DFT results

crystal  case  theory  remark  result
bare Cu(111) surface  ordered monolayer of the thiol C12H10S (R-SH → RS* + ½ H2, R = biphenyl-4-yl), 3.64 molecules/nm², 1 per cell  r²SCAN+rVV10 on rev-vdW-DF2 geometries  not checked against measurements; without the metal adatoms that real thiolates bind  average reaction energy per adsorbate (uncoated surface and gas as reference, negative = favourable) -2.01 eV
surface-hydroxylated alpha-Al2O3(0001) with bridged OH groups at an areal density of 15.3 nm⁻²  ordered monolayer of the aminosilane C15H35NSi (O-H* + R-SiMe2(NMe2) → O-SiMe2R* + HNMe2, R = undecyl), 2.56 molecules/nm², 2 per cell  optB88-vdW on rev-vdW-DF2 geometries  not checked against measurements  average reaction energy per adsorbate (uncoated surface and gas as reference, negative = favourable) -1.51 eV
bare W(110) surface  ordered monolayer of the phosphonic acid C12H24F3O3P (R-PO(OH)2 → RPO3H* + ½ H2, R = 12,12,12-trifluorododecyl), 4.72 molecules/nm², 1 per cell  r²SCAN+rVV10 on rev-vdW-DF2 geometries  not checked against measurements  average reaction energy per adsorbate (uncoated surface and gas as reference, negative = favourable) -4.10 eV; work function of the unfunctionalized surface 5.02 eV
bare Ru(0001) surface  ordered monolayer of the sulfonic acid C18H38O3S (R-SO3H → RSO3* + ½ H2, R = octadecyl), 4.54 molecules/nm², 2 per cell  BEEF-vdW on rev-vdW-DF2 geometries  not checked against measurements  average reaction energy per adsorbate (uncoated surface and gas as reference, negative = favourable) -2.34 eV; work function of the unfunctionalized surface 5.23 eV
clean monoclinic ZrO2(-111)  ordered monolayer of the thiol C2H6S (R-SH → RS* + H*, R = ethyl, H* on a surface anion), 2.25 molecules/nm², 1 per cell  r²SCAN+rVV10 on rev-vdW-DF2 geometries  not checked against measurements  average reaction energy per adsorbate (uncoated surface and gas as reference, negative = favourable) -1.76 eV
clean monoclinic WO3(001)  ordered monolayer of the carboxylic acid C12H24O3 (R-COOH → RCOO* + H*, R = 11-hydroxyundecyl, H* on a surface anion), 3.69 molecules/nm², 2 per cell  rev-vdW-DF2  not checked against measurements; protons moved, so the layer isn't quite the equation's product  average reaction energy per adsorbate (uncoated surface and gas as reference, negative = favourable) -2.22 eV; SAM formation energy per area vs the unfunctionalized surface and gas-phase precursor (favorable when negative) -8.2 eV/nm²
bare Mo(110)  ordered monolayer of the alkyne C10H18 (R-C≡CH → RCC* + ½ H2, R = octyl), 4.09 molecules per nm², 2 per cell  optB88-vdW on rev-vdW-DF2 geometries  not checked against measurements  average reaction energy per adsorbate (uncoated surface and gas as reference, negative = favourable) -4.07 eV
bare monoclinic HfO2(001)  ordered monolayer of the phosphonic acid C8H19O3P (R-PO(OH)2 → RPO3H* + H*, R = octyl, H* on a surface anion), 3.79 molecules per nm², 1 per cell  BEEF-vdW on rev-vdW-DF2 geometries  not checked against measurements  average reaction energy per adsorbate (uncoated surface and gas as reference, negative = favourable) -3.02 eV
clean anatase TiO2(101) surface  ordered monolayer of the alcohol C18H38O (R-OH → RO* + H*, R = octadecyl, H* on a surface anion), 3.45 molecules/nm², 2 per cell  r²SCAN+rVV10 on rev-vdW-DF2 geometries  not checked against measurements; protons moved, so the layer isn't quite the equation's product  average reaction energy per adsorbate (uncoated surface and gas as reference, negative = favourable) -2.51 eV
uncoated Cu2O(111) substrate  ordered monolayer of the carboxylic acid C7H6O2 (R-COOH → RCOO* + H*, R = phenyl, H* on a surface anion), 3.23 molecules/nm², 1 per cell  r²SCAN+rVV10 on rev-vdW-DF2 geometries  not checked against measurements; a non-stoichiometric surface may be more stable; protons moved, so the layer isn't quite the equation's product; includes a rearrangement of the surface  average reaction energy per adsorbate (uncoated surface and gas as reference, negative = favourable) -1.92 eV
uncoated TiN(100) substrate  ordered monolayer of the phosphonic acid C10H6F17O3P (R-PO(OH)2 → RPO3* + H2, R = 1H,1H,2H,2H-perfluorodecyl), 2.8 molecules/nm², 1 per cell  optB88-vdW on rev-vdW-DF2 geometries  not checked against measurements  average reaction energy per adsorbate (uncoated surface and gas as reference, negative = favourable) -4.47 eV
bare Au(111) surface  ordered monolayer of the alkyne C20H38 (R-C≡CH → RCC* + ½ H2, R = octadecyl), 3.92 molecules/nm², 2 per cell  BEEF-vdW on rev-vdW-DF2 geometries  not checked against measurements; without the herringbone reconstruction  average reaction energy per adsorbate (uncoated surface and gas as reference, negative = favourable) -0.31 eV; work function of the unfunctionalized surface 5.39 eV
bare Co(0001) surface  ordered monolayer of the phosphonic acid C12H27O3P (R-PO(OH)2 → RPO3H* + ½ H2, R = dodecyl), 4.76 molecules/nm², 1 per cell  r²SCAN+rVV10 on rev-vdW-DF2 geometries  not checked against measurements  average reaction energy per adsorbate (uncoated surface and gas as reference, negative = favourable) -2.71 eV; work function of the unfunctionalized surface 5.12 eV
uncoated AlN(10-10) substrate  ordered monolayer of the thiol C12H26S (R-SH → RS* + H*, R = dodecyl, H* on a surface anion), 3.24 molecules/nm², 1 per cell  optB88-vdW on rev-vdW-DF2 geometries  not checked against measurements  average reaction energy per adsorbate (uncoated surface and gas as reference, negative = favourable) -4.36 eV